Computed values

orthorhombic Y$_3$Si$_5$ON$_9$ (Pbcm) by r²SCAN => bulk modulus 185 GPa
orthorhombic thallium titanium oxide (Tl$_2$TiO$_3$) (Pnma) by r²SCAN (remark: no self-trapped carrier was found) => hole self-trapping energy 0.00 eV
orthorhombic titanium iridium nitride (Ti$_3$IrN) (Cmcm) by r²SCAN => energy of formation -1.30 eV/atom
hexagonal titanium gallium germanide (Ti$_6$GaGe) (P$\bar{6}$m2) by r²SCAN (remark: −4.58 eV on another face) => adsorption energy of CO by r2SCAN -3.149 eV
triclinic vanadium bromide (VBr$_3$) (P$\bar{1}$) by r²SCAN+U+rVV10 => barrier to sliding 1.07 meV/Å², barrier to sliding, at the harder gap if there are two 1.07 meV/Å²
orthorhombic scandium chromium hafnium nitride (Sc$_7$CrHf$_{16}$N$_{16}$) (Fmmm) by r²SCAN => net moment 0.00 μB/atom
1T-TiSe$_2$ by vdW-DF-cx => density 5.45 g/cm³, energy above competing phases -29 meV/atom, states at Fermi level 0.33 per eV per atom; vs measured: density = 5.26 g/cm³ (hexagonal)
Al2GeSe (I-42d), start: r²SCAN by G0W0@r²SCAN => least direct gap by G0W0 from r2SCAN 2.30 eV, excess of the least direct gap over the band gap by G0W0 from r2SCAN 0.19 eV